DFT results

formula & symmetry & system & functional & remark & result \\
\hline
cubic zinc(II) sulfide & - & Rh incorporated on the Zn sublattice & DD-RSH-CAM & less sure for a partly filled d or f shell; a charge may not be stable & (2+/+) double donor level above the valence band 0.11 eV; (2+/+) double donor level below the conduction band 3.98 eV \\
Si & Fd-3m & Rh on Si's site at the perfect 60° dislocation, Burgers vector 1/2⟨110⟩, line along ⟨110⟩, glide plane (111), core structure: glide set, with a 5/7 ring and its core atoms paired along the line, one defect per 15.4 Å of line & DFT (r2SCAN) & this method missed its lab check & defect–dislocation binding energy for q = 0, positive for attraction 1.11 eV; defect–dislocation binding energy for q = -1, positive for attraction 1.51 eV \\
unpassivated (110) face of rutile-structured GeO₂ & - & ordered monolayer of the phosphonic acid C12H27O3P (R-PO(OH)2 → RPO3H* + H*, R = dodecyl, H* on a surface anion), molecular coverage 3.74 nm⁻², 2 per periodic cell & optB88-vdW on rev-vdW-DF2 geometries & not checked against measurements; sensitive to the slab's thickness & reaction energy per molecule relative to the uncoated surface and gas-phase molecules (negative = favorable) -4.02 eV \\
amorphous In-Ga oxide (In:Ga = 1:2) & - & O atom (bonded to 3 Ga; 2.89 Å from the defect) at an O vacancy holding two H (charge +2; as one H on metal and a hydroxyl; the missing O was bonded to 3 Ga; nearest metals Ga at 2.0 Å, Ga at 2.1 Å, Ga at 2.3 Å, Ga at 2.8 Å and Ga at 3.1 Å) & LAK on r2SCAN geometries & such values missed their lab check; a learned potential made the glass & C_Q(¹⁷O) 5.41 MHz \\
gas-phase silylation Sc(Me-amd)Cp2 + SiH4 → Sc(SiH3)Cp2 + HMe-amd & - & HMe-amd: N,N'-dimethylacetamidine, Me-amd: N,N'-dimethylacetamidinate & ωB97X-D3(BJ) & - & Δ‡S at 298 K and 1 bar (singlet PES, referenced to separated reactants) -170.3 J/(mol K); vibrational zero-point component of Δ‡H on the singlet PES referenced to the separated reactants 4.4 kJ mol⁻¹ \\
hydroxylated (101) face of α-cristobalite SiO₂ with 4.9 OH nm⁻² present as single silanols & - & band of the O-H stretch of OH bonded to Si (one mode per cell) at the reacting site after the step Si-O-H* + HfCl4 → Si-O-HfCl3* + HCl (earlier: SiCl4 binds at O-H and loses Cl as HCl, then H2O replaces the grafted group's Cl with OH, releasing HCl (three times)), cell area 1.6 nm² & rev-vdW-DF2 & the product may have lower forms & mean length of the bonds involved in the stretch 0.969 Å \\
parallel WSi₂N₄ bilayer sliding from AbBcBbA BcCaCcB to AbBcBbA CaAbAaC stacking & - & out-of-plane pressure of 4 GPa, stacking labeled bottom to top, anions in uppercase & rev-vdW-DF2 & not checked against measurements & energy per unit length of a shear soliton (FK model) 2.312 eV/nm; tensile-type domain boundary energy (Frenkel-Kontorova) 3.852 eV/nm; domain wall width w_tensile (FK model) 8.38 nm \\
amorphous InZnO_x (In/Zn = 5/1) & - & In atom (bonded to 6 O; 3.27 Å from the defect) at an O vacancy (charge +2; the missing O was bonded to 4 In; nearest metals In at 2.0 Å, In at 2.5 Å, In at 2.9 Å, In at 3.0 Å and Zn at 3.2 Å) & HSE06 on r2SCAN geometries & such values missed their lab check, which had only other elements; a learned potential made the glass; includes a lasting rearrangement of the glass & ¹¹⁵In NQCC (C_Q) 186 MHz \\
zinc-blende gallium(III) phosphide & - & Si incorporated on the Ga sublattice adjacent to Cd incorporated on the Ga sublattice, charge 0, Cs symmetry, local vibrational mode: the highest of 3, mainly a stretch of P-Si & HSE06 at r2SCAN's lattice & - & harmonic vibrational frequency (64-site supercell, single k-point) 486 cm-1 \\
initially bare GaN(10-10), after replacing 3.0 N per nm² by 3 Br each & - & 0.99 nm² cell & r2SCAN+rVV10 & a rebuilt layer, which a real surface needn't reach & modification-induced vacuum level shift, measured against the potential deep inside the slab 1.07 eV \\
zinc on the hafnium site near the interface of a-HfO₂ on a-InGa₃Zn₂O₈ & - & a-HfO₂ side, 5.6 Å from interface 2, site with 7 O nearest neighbors & hybrid DFT (HSE06) & one site in one model & net spin magnetic moment in charge state -2 0.00 Bohr magnetons; shortest bond distance from the Zn atom, to a neighbouring O, charge state -2 1.939 Å; Q(Zn) from IAO analysis, charge state -2 1.53 e \\
isolated graphene monolayer & - & one impact of a neutral 25 eV F atom, normal impact, aim point at in-plane distances of 1.10 and 1.11 Å from two outermost-layer C atoms, sample at 0 K, depths referenced to the topmost host atom, negative outward & r2SCAN molecular dynamics & one trajectory, not a mean & increase in potential energy at t = 35.2 fs 14.54 eV; increase in potential energy at t = 46.2 fs 14.63 eV; increase in potential energy at t = 68.6 fs 11.53 eV; increase in potential energy at t = 77.2 fs 11.48 eV; increase in potential energy at t = 85.9 fs 10.79 eV; increase in potential energy at t = 104.3 fs 10.80 eV \\